formula  space group  case  method  remark  result  measured
ThAs  Fm-3m  -  PET-MAD, quasi-harmonic to first order, on a structure that the potential relaxed and DFT didn't  -  mean linear thermal expansivity at 300 K calculated with a machine-learned force field (MLFF) 8.1 ppm/°C; average linear CTE (300–1000 K, MLIP) 8.3 ppm/°C; mean Grüneisen constant at 300 K using a machine-learned force field 1.56; thermal pressure coefficient αK_T at 300 K (MLIP) 2.29 MPa/K; lattice thermal expansion coefficient (1/a)(da/dT) at 300 K with an ML potential 8.1 ppm/°C; b-axis CTE at 300 K (ML potential) 8.1 ppm/°C  -
Sc₂Ag₂C  P3̄m1  -  r²SCAN  -  V/N 17.5 Å³/atom  -
Li₄WO₅  I4  -  r²SCAN  -  formation enthalpy -2.36 eV atom⁻¹  -
Cs4BaI6  I4/mmm  -  r2SCAN+rVV10  without LO-TO splitting  highest-frequency Γ mode without LO–TO splitting 96 cm^-1  -
Ca2ZnH2  I4/mmm  -  r2SCAN+rVV10  -  formation enthalpy -0.43 eV atom⁻¹  -
KBrCl2  Pbca  -  r2SCAN+rVV10  -  ΔE vs. competing phases -45 meV per atom  -
Ti₂H  Pn3̄m  -  r²SCAN  -  Drude plasma frequency calculated with r2SCAN 3.90 eV; 300 K resistivity of 8-nm-wide square nanowires calculated with the r²SCAN functional 48.5 micro-ohm cm; ρ_ph(77 K) from Ziman's formula with r2SCAN 5.44 micro-ohm cm; r2SCAN relative temperature coefficient of the electron-phonon resistivity, d(ln ρ)/dT, at 300 K 0.37 % per K; electron transport lifetime τ_tr at 300 K (Drude model, r2SCAN) 8.0 fs; maximum-to-minimum directional resistivity ratio from the r²SCAN functional 1  -
SrHgS₂  R3̄m  -  HSE06  -  calculated bandgap energy 3.22 eV  -
BaPdSb  P2₁3  -  r²SCAN  -  formation enthalpy -0.99 eV atom⁻¹  -
MgZrN₂  R3̄m  -  HSE06  -  calculated bandgap energy 2.04 eV  -
Eu₂Os₃B₅  C2  -  LDA  -  inverse absorption coefficient α⁻¹ at 30.4 nm from time-dependent density functional theory 20.9 nm; inverse absorption coefficient α⁻¹ at 58.4 nm from time-dependent density functional theory 9.0 nm; reflectance at a wavelength of 30.4 nm from time-dependent density functional theory 1.25 %; reflectance at a wavelength of 58.4 nm from time-dependent density functional theory 8.5 %  -
KBaInBr₄  Pnma  -  r2SCAN+rVV10  -  V/N 35.6 Å³/atom  -
TlBaCoF₆  F4̄3m  -  r2SCAN+U  -  V/N 15.1 Å³/atom  -
Ti₂O₃(TeO₃)  P2₁  -  r2SCAN+D4  -  static ε_r 49.5  -
Nb₅W  Cmmm  -  r²SCAN  -  V/N 17.6 Å³/atom  -
arsenic trihydroxide  R3̄  -  G0W0@r2SCAN  -  calculated smallest vertical QP gap minus fundamental QP gap (G₀W₀ without e–h interaction) 0.11 eV  -
Li₂ZnO₂  P4₂/nmc  -  r²SCAN  -  calculated minimum vertical gap between the valence and conduction bands 3.12 eV  -
gamma-CuBr  F-43m  -  HSE06  -  calculated minimum vertical gap between the valence and conduction bands 2.16 eV; calculated density 5.06 g/cc; ΔE vs. competing phases -114 meV per atom  band gap 2.94 eV (298 K), density 5.1 g/cm³
Na3H(OH)2  C2  -  r²SCAN  -  hydrostatic piezoelectric strain constant 2.8 pC/N; minimum principal piezoelectric strain coefficient for a field along the polar axis -10.2 pC/N; highest piezoelectric charge constant in shear 27.8 pC/N; largest squared coupling factor of the thickness-shear mode 6.4 %  -
K₂PtS₂  Immm  -  r2SCAN+rVV10  without LO-TO splitting  highest-frequency Γ mode without LO–TO splitting 357 cm^-1  -
ScAu2  I4/mmm  -  GGA-PBEsol  -  300 K nanowire resistivity for a square cross section 8 nm on a side 22.9 micro-ohm cm  -
KCd₄P₃  R3̄m  temperature: 300  PET-OMAD, anharmonic (SCPH) (on a structure that the potential relaxed and DFT didn't)  -  minimum static SCPH frequency in the supercell at 300 K with a machine-learning interatomic potential -6 cm^-1; static frequency of the softest cell-doubling mode at 300 K (SCPH, machine-learned potential) 23 cm^-1; static SCPH frequency of the lowest zone-center optical mode (when polar) at 300 K using an MLIP 39 cm^-1; anharmonicity measure σ^A at 300 K (SCPH, MLIP) 0.34; vibrational contribution to the free energy at 300 K by SCPH with a machine-learned force field (MLFF) -44.4 meV per atom; minimum T with no imaginary phonon modes (SCPH + MLIP) 400 K  -
TlPSe₂S  Immm  -  r²SCAN  -  net magnetic moment μ 0.00 Bohr magnetons per atom  -
SrPtSb  P6̄m2  -  r²SCAN  -  minimum plasma energy over polarizations 2.85 eV; solar absorptance α_s (flat surface) 51 %; plasmonic figure of merit −ε′/ε″ at 633 nm 0.42; 633 nm reflectivity 50 %; visible light transmittance of a film 10 nm thick 59 %  -